Within harmonic transition-state theory on r2SCAN+rVV10//rev-vdW-DF2, MoH* + H* → Mo* + H2* on Mo(111) (remark: the same calculation in rev-vdW-DF2 missed its lab check on barriers; a lower minimum lies just before the saddle; only an estimate, as no saddle converged) is found to have a log10 of the forward rate constant in site⁻¹ s⁻¹ at 200 °C and unit coverages of 1.1, a log10 of the forward rate constant in site⁻¹ s⁻¹ at 300 °C and unit coverages of 3.4 and a log10 of the forward rate constant in site⁻¹ s⁻¹ at 400 °C and unit coverages of 5.0. Within harmonic transition-state theory on r2SCAN+rVV10//rev-vdW-DF2, breakdown of CCCCC already adsorbed on ruthenium (10-15) into CCCC* and adsorbed C (remark: the same calculation in rev-vdW-DF2 missed its lab check on barriers) is found to have a log10 of the rate constant of the forward reaction in s⁻¹ at 200 °C of 1.7, a log10 of the rate constant of the forward reaction in s⁻¹ at 300 °C of 3.7, a log10 of the rate constant of the forward reaction in s⁻¹ at 400 °C of 5.1 and a common logarithm of the rate constant of the back reaction in s⁻¹ per site, at 300 °C and unit coverages of -2.8.